Calculated properties

Task: estimate the r2SCAN with spin–orbit coupling result for Pd2NiCr (space group P4/mmm).
Answer: orbital moment μL of Cr for spins parallel to the c axis 0.011 μ_B and orbital magnetic moment of chromium with spins along the a axis 0.009 μ_B

Task: estimate the r2SCAN with spin–orbit coupling result for AlInMnSe4 (space group I-4).
Answer: orbital magnetic moment of manganese with spins along [0.07 0.27 1] 0.012 μ_B and orbital magnetic moment of manganese with spins along [1 0.22 −0.04] 0.011 μ_B

Q: What does r2SCAN with spin–orbit coupling give for Al2Fe7 (space group P-3m1)?
A: The magnetocrystalline anisotropy constant is 0.78 MJ/m³, the magnetic anisotropy energy (MAE) is 0.076 meV per magnetic atom, the anisotropy field Ba is 1.1 T, the magnetic hardness parameter is 0.53 and the upper bound on (BH)_max is 687 kJ/m³.

Q: What does r2SCAN with HSE06 band edges give for La on the Ba site in Ti2PtBa4O10 (space group Cmce) (site 8f at 0 0.03 0.36, in the growth that favours it most)?
A: The formation energy (EF = Eg/2) is 0.79 eV.

Task: estimate the DFT (r2SCAN) result for ZnAu2IrSc4 (space group R-3m).
Answer: Au quadrupolar coupling constant CQ (absolute value) 23.5 MHz and highest Au NQR frequency 11.8 MHz

Task: estimate the DFT (r2SCAN) result for NiCaN (space group P42/mmc).
Answer: average atomic basin volume of calcium from Bader analysis 12.6 Å^3, average atomic basin volume of nickel from Bader analysis 17.6 Å^3 and average atomic basin volume of nitrogen from Bader analysis 13.7 Å^3

Q: What does DFT (r2SCAN) give for Ca5Si2Sb (space group I4/mcm)?
A: The hull distance is 0.0 meV/atom, the E_coh is 3.60 eV atom⁻¹ and the formation energy with SOC is -0.808 eV atom⁻¹.

Q: What does r2SCAN with spin–orbit coupling give for Co9Cr2Ti (space group R3m)?
A: The orbital magnetic moment of titanium with spins along the a axis is -0.017 μ_B.

Q: What does DFT (r2SCAN) give for PtCoGe (space group P21/m)?
A: The asymmetry parameter of the electric field gradient at Co is 0.25, the electric field gradient Vzz at Pt is -16.5 ×10²¹ V/m² and the asymmetry parameter of the electric field gradient at Pt is 0.04.

Task: estimate the DFT (r2SCAN) result for PdLaSr (space group C2/m).
Answer: average atomic basin volume of strontium from Bader analysis 27.1 Å^3, average atomic basin volume of lanthanum from Bader analysis 36.7 Å^3 and average atomic basin volume of palladium from Bader analysis 36.4 Å^3

Task: estimate the DFT (r2SCAN) result for Sc5Si3 (space group I4/mcm).
Answer: bulk modulus 81.4 GPa

Q: What does r2SCAN with spin–orbit coupling give for mobile holes (h⁺) in MgO (space group P63/mmc)?
A: The thermopower at 300 K for a doping level of 1e+18 cm⁻³ is 670 μV/K, the thermopower at 300 K for a doping level of 1e+19 cm⁻³ is 472 μV/K, the thermopower at 300 K for a doping level of 1e+20 cm⁻³ is 278 μV/K and the thermopower at 300 K for a doping level of 1e+21 cm⁻³ is 119 μV/K.

Task: estimate the DFT (r2SCAN) result for the 197Au nuclear gamma resonance (NGR) spectrum of AuAgSe4 (space group P2/c).
Answer: Au Mössbauer ΔEQ 2.60 mm/s, electric field gradient Vzz at Au 24.3 ×10²¹ V/m² and asymmetry parameter of the electric field gradient at Au 0.23

Task: estimate the r2SCAN with spin–orbit coupling result for In4Ba5Te4S7 (space group Imm2).
Answer: b-axis Seebeck coefficient αb (undoped, T = 900 K) -948 μV/K and intrinsic Seebeck coefficient along the c axis at 900 K 177 μV/K

Task: estimate the r2SCAN with HSE06 band edges result for Mn on Sb's site in NaBa4Sb3O12 (space group Im-3m) (in the growth that favours it most).
Answer: defect formation energy of the +2 charge state for EF at the valence band edge -0.06 eV, defect formation energy of the +1 charge state for EF at the valence band edge 0.34 eV, defect formation energy of the 0 charge state for EF at the valence band edge 1.49 eV and defect formation energy of the -1 charge state for EF at the valence band edge 3.24 eV

Q: What does DFT (r2SCAN) give for GaCu6Si (space group P-6m2)?
A: The ħω of the lowest plasmon is 16.07 eV.

Task: estimate the r2SCAN with HSE06 band edges result for interstitial Al in ordered Ga1.5Al0.5O3 (space group P-1) (in the growth that favours it most).
Answer: formation energy (EF = Eg/2) 1.54 eV

Q: What does r2SCAN with HSE06 band edges give for S on the O site in V2O11Se2 (space group C2/c) (site 8f at 0.1 0.11 0.62, in equilibrium with the phases into which the crystal would decompose) (remark: further charges may be stable)?
A: The defect formation energy of the +3 charge state for EF at the valence band edge is 0.35 eV.

Q: What does r2SCAN with HSE06 band edges give for Gd on Ba's site in Ba3(AsO4)2 (space group R-3m) (site 3a at 0 0 0, in the growth that favours it most)?
A: The defect formation energy of the +1 charge state for EF at the valence band edge is -2.29 eV, the defect formation energy of the 0 charge state for EF at the valence band edge is 2.75 eV and the defect formation energy of the -1 charge state for EF at the valence band edge is 6.41 eV.

Q: What does DFT (r2SCAN) give for LaOTeS2 (space group P4/nmm)?
A: The light transmittance τv of a 10 nm layer is 54 %.

Q: What does DFT (r2SCAN) give for CdPdTi (space group P4/nmm)?
A: The electron count per formula unit in the interstitial region is 0.06.

Q: What does r2SCAN+U give for NiBa3O4 (space group R-3)?
A: The in-plane electron effective mass m*ab is 14 m_0.

Task: estimate the r2SCAN with spin–orbit coupling result for antiperovskite Mn3PdN (space group Pm-3m).
Answer: orbital moment μL of Mn for spins parallel to the c axis 0.008 μ_B and orbital magnetic moment of manganese with spins along the a axis 0.006 μ_B

Task: estimate the DFT (r2SCAN) result for AuAgZrHf (space group P4mm).
Answer: electric field gradient Vzz at Hf 13.4 ×10²¹ V/m², Hf quadrupolar coupling constant CQ (absolute value) 1092 MHz and highest Hf NQR frequency 234 MHz